| compound | space group | theory | total magnetic moment per atom [μB per atom] |
|---|---|---|---|
| intermetallic CaYIr3Ga | R3m | DFT (r2SCAN) | 0.0 |